DFT results

formula; space group; system; theory; remark; result
As4 Ga4 Hg1 S1; R3m, #160; -; HSE06; -; "theoretical direct gap Eg,dir 1.060 eV; directionally averaged hole effective mass (harmonic mean) 0.141 m_0"
chalcopyrite BeSiN2; I-42d, #122; (100) in-plane biaxial strain of +1.5%; r2SCAN; -; theoretical band gap Eg 4.1 eV
Ge1 P4 Ru1 Sn3; P1, #1; -; HSE06; -; "largest normal-mode wavenumber at the simulation cell's Brillouin-zone center 385.5 1/cm; mixing energy relative to Ge4RuP4 and Sn4RuP4 in the P1 structure 26.70 meV per atom"
In1 N2 Sc1; R-3m, #166; 8 GPa; PBEsol; -; "cell length a 3.208 angstrom; unit-cell parameter c 15.33 angstrom; mass per unit volume 6.849 g/cm3; average distance from each atom to its closest neighbor 2.232 angstrom; smallest first-neighbour distance of nitrogen 2.213 angstrom; longest N bond length in the first coordination shell 2.288 angstrom"
C1 Si1; Cmmm, #65; +4.5% [010]/[100] shear strain; GFN1-xTB (tight binding); -; "strain-induced change in total energy 1.308 meV per atom; τ_shear 0.619 GPa"
gray As; R-3m, #166; uniaxial strain ε = -1% along [11-20]; HSE06+D3(BJ); -; "density of states within about 0.2 eV of the Fermi energy 0.033 states/eV per atom; strain-induced change in total energy 0.642 meV per atom; uniaxial stress (+ tensile, − compressive) -1.107 GPa"
P2 Sn1 Zn1; P-4m2, #115; -; PBEsol; without LO-TO splitting; highest optical phonon frequency at Γ 330 1/cm
Ga2 La1 Ni2; I4/mmm, #139; -; r2SCAN; -; min. optical phonon freq. at Γ (imag. as negative) 56.64 1/cm
In1 Rh2 Si1; P4/mmm, #123; -; r2SCAN; -; atomic volume 15 Å³ per atom
Pb3 Se1 Sn2 Te4; R-3m, #166; (11-20) in-plane biaxial strain of -0.8%; HSE06; -; "unit-cell parameter c 54.87 angstrom; mass per unit volume 7.479 g/cm3; average distance from each atom to its closest neighbor 3.137 angstrom; smallest first-neighbour distance of selenium 3.080 angstrom; longest Se bond length in the first coordination shell 3.110 angstrom; εzz (z normal to the (11-20) plane) 0.522 %"
Ca4 Co1; Pm-3m, #221; -; PBEsol+DMFT; -; "largest local d moment surviving at long times in the paramagnet 0.430 μ_B; max. instantaneous d moment 1.233 μ_B; quasiparticle mass enhancement factor m*/mb 1.322"
Ca1 La2 Se3; P-3m1, #164; at the lattice parameters of BaLa2Se3; MS0; -; density of states within about 0.2 eV of the Fermi energy 0.352 states/eV per atom
Al3 Ba1 Mg1; I-4m2, #119; -; PBEsol; -; min. optical phonon freq. at Γ (imag. as negative) 107.1 1/cm
K4 Se1 Te1; P4/mmm, #123; -; r2SCAN; doubtful; directionally averaged hole effective mass (harmonic mean) 2.512 m_0
InGaSeTe; P3m1; -1.5% biaxial strain in the (0001) plane; rVV10; -; atomic volume 31 Å³ per atom
Na2SrOsO6; Fm-3m; -; DD-RSH-CAM; -; theoretical band gap Eg 2.6 eV